Simulation summary

Task: estimate the r²SCAN result for intermetallic Ni2Ir (space group No. 139).
Answer: states at the Fermi level per eV per atom of its element (Ni 3d) 0.95 and states at the Fermi level per eV per atom of its element (Ir 5d) 0.91

Task: estimate the r²SCAN result for Mn2CuSb3 (space group P-4m2).
Answer: states at the Fermi level per eV per atom of its element (Mn 3d) 0.62, states at the Fermi level per eV per atom of its element (Cu 3d) 0.13, states at the Fermi level per eV per atom of its element (Sb 5s) 0.038 and states at the Fermi level per eV per atom of its element (Sb 5p) 0.40

Task: estimate the r²SCAN result for Sc2Rh5Te (space group Pbam).
Answer: states at the Fermi level per eV per atom of its element (Sc 3d) 0.11, states at the Fermi level per eV per atom of its element (Rh 4d) 0.60, states at the Fermi level per eV per atom of its element (Te 5s) 0.023 and states at the Fermi level per eV per atom of its element (Te 5p) 0.12

Task: estimate the r²SCAN result for intermetallic VIr3Ga2 (space group No. 123).
Answer: states at the Fermi level per eV per atom of its element (V 3d) 1.02, states at the Fermi level per eV per atom of its element (Ir 5d) 0.28, states at the Fermi level per eV per atom of its element (Ga 4s) 0.044 and states at the Fermi level per eV per atom of its element (Ga 4p) 0.093

Task: estimate the r²SCAN result for FeB-type YPt.
Answer: states at the Fermi level per eV per atom of its element (Y 4d) 0.71 and states at the Fermi level per eV per atom of its element (Pt 5d) 0.11

Task: estimate the r²SCAN result for intermetallic Rh2CuZn6 (space group No. 12).
Answer: states at the Fermi level per eV per atom of its element (Rh 4d) 0.53, states at the Fermi level per eV per atom of its element (Cu 3d) 0.12 and states at the Fermi level per eV per atom of its element (Zn 3d) 0.009

Task: estimate the r²SCAN result for Ti4GaSnC2 (titanium gallium tin carbide) (space group No. 187).
Answer: states at the Fermi level per eV per atom of its element (Ti 3d) 0.52, states at the Fermi level per eV per atom of its element (Ga 4s) 0.017, states at the Fermi level per eV per atom of its element (Ga 4p) 0.15, states at the Fermi level per eV per atom of its element (Sn 5s) 0.015, states at the Fermi level per eV per atom of its element (Sn 5p) 0.13 and states at the Fermi level per eV per atom of its element (C 2p) 0.025

Q: What does r²SCAN give for Cu3Ge (space group Imm2)?
A: The states at the Fermi level per eV per atom of its element (Cu 3d) is 0.085, the states at the Fermi level per eV per atom of its element (Ge 4s) is 0.085 and the states at the Fermi level per eV per atom of its element (Ge 4p) is 0.30.

Task: estimate the r²SCAN result for intermetallic Sc2Ir2Ga (space group No. 71).
Answer: states at the Fermi level per eV per atom of its element (Sc 3d) 0.46, states at the Fermi level per eV per atom of its element (Ir 5d) 0.29, states at the Fermi level per eV per atom of its element (Ga 4s) 0.046 and states at the Fermi level per eV per atom of its element (Ga 4p) 0.35

Q: What does r²SCAN give for intermetallic Ti12ZnSn3 (space group No. 47)?
A: The states at the Fermi level per eV per atom of its element (Ti 3d) is 0.93, the states at the Fermi level per eV per atom of its element (Zn 3d) is 0.021, the states at the Fermi level per eV per atom of its element (Sn 5s) is 0.011 and the states at the Fermi level per eV per atom of its element (Sn 5p) is 0.15.

Q: What does r²SCAN give for intermetallic Sr4Ca3 (space group No. 71)?
A: The states at the Fermi level per eV per atom of its element (Sr 4d) is 0.40 and the states at the Fermi level per eV per atom of its element (Ca 3d) is 0.21.

Q: What does r²SCAN give for intermetallic La2NiPdZn4 (space group No. 38)?
A: The states at the Fermi level per eV per atom of its element (La 5d) is 0.72, the states at the Fermi level per eV per atom of its element (La 4f) is 0.10, the states at the Fermi level per eV per atom of its element (Ni 3d) is 0.35, the states at the Fermi level per eV per atom of its element (Pd 4d) is 0.11 and the states at the Fermi level per eV per atom of its element (Zn 3d) is 0.008.

Task: estimate the r²SCAN result for intermetallic Hf3Al2 (space group No. 136).
Answer: states at the Fermi level per eV per atom of its element (Hf 5d) 1.25 and states at the Fermi level per eV per atom of its element (Al 3p) 0.21

Task: estimate the r²SCAN result for HfZr3N (hafnium zirconium nitride) (space group No. 8).
Answer: states at the Fermi level per eV per atom of its element (Hf 5d) 0.49, states at the Fermi level per eV per atom of its element (Zr 4d) 0.43 and states at the Fermi level per eV per atom of its element (N 2p) 0.044

Q: What does r²SCAN give for SrPt3Ge (space group Cmcm)?
A: The states at the Fermi level per eV per atom of its element (Sr 4d) is 0.083, the states at the Fermi level per eV per atom of its element (Pt 5d) is 0.17, the states at the Fermi level per eV per atom of its element (Ge 4s) is 0.026 and the states at the Fermi level per eV per atom of its element (Ge 4p) is 0.25.

Task: estimate the r²SCAN result for Ca3Au4In2Ga2 (space group P-3m1).
Answer: states at the Fermi level per eV per atom of its element (Ca 3d) 0.38, states at the Fermi level per eV per atom of its element (Au 5d) 0.088, states at the Fermi level per eV per atom of its element (In 5s) 0.063, states at the Fermi level per eV per atom of its element (In 5p) 0.51, states at the Fermi level per eV per atom of its element (Ga 4s) 0.037 and states at the Fermi level per eV per atom of its element (Ga 4p) 0.91

Task: estimate the r²SCAN result for intermetallic Mg8Rh2Ag (space group No. 65).
Answer: states at the Fermi level per eV per atom of its element (Rh 4d) 0.60 and states at the Fermi level per eV per atom of its element (Ag 4d) 0.027

Q: What does r²SCAN give for Pd8Bi4S (palladium bismuth sulfide) (space group No. 25)?
A: The states at the Fermi level per eV per atom of its element (Pd 4d) is 0.36, the states at the Fermi level per eV per atom of its element (Bi 6s) is 0.058, the states at the Fermi level per eV per atom of its element (Bi 6p) is 0.47 and the states at the Fermi level per eV per atom of its element (S 3p) is 0.86.

Q: What does r²SCAN give for PdCu3Au4 (space group P4/mmm)?
A: The states at the Fermi level per eV per atom of its element (Pd 4d) is 0.36, the states at the Fermi level per eV per atom of its element (Cu 3d) is 0.10 and the states at the Fermi level per eV per atom of its element (Au 5d) is 0.092.

Task: estimate the r²SCAN result for V4Cr3Ir (space group P4/mmm).
Answer: states at the Fermi level per eV per atom of its element (V 3d) 0.37, states at the Fermi level per eV per atom of its element (Cr 3d) 0.18 and states at the Fermi level per eV per atom of its element (Ir 5d) 0.11

Task: estimate the r²SCAN result for intermetallic FeRh15Ir4 (space group No. 123).
Answer: states at the Fermi level per eV per atom of its element (Fe 3d) 0.52, states at the Fermi level per eV per atom of its element (Rh 4d) 0.99 and states at the Fermi level per eV per atom of its element (Ir 5d) 1.12

Q: What does r²SCAN give for LaScRu (space group P4/nmm)?
A: The states at the Fermi level per eV per atom of its element (La 5d) is 0.88, the states at the Fermi level per eV per atom of its element (La 4f) is 0.030, the states at the Fermi level per eV per atom of its element (Sc 3d) is 0.58 and the states at the Fermi level per eV per atom of its element (Ru 4d) is 0.23.

Task: estimate the r²SCAN result for intermetallic Ca3In4Sn (space group No. 63).
Answer: states at the Fermi level per eV per atom of its element (Ca 3d) 0.36, states at the Fermi level per eV per atom of its element (In 5s) 0.075, states at the Fermi level per eV per atom of its element (In 5p) 0.24, states at the Fermi level per eV per atom of its element (Sn 5s) 0.024 and states at the Fermi level per eV per atom of its element (Sn 5p) 0.25

Task: estimate the r²SCAN result for VMnP (vanadium manganese phosphide) (space group No. 62).
Answer: states at the Fermi level per eV per atom of its element (V 3d) 1.01, states at the Fermi level per eV per atom of its element (Mn 3d) 0.63 and states at the Fermi level per eV per atom of its element (P 3p) 0.069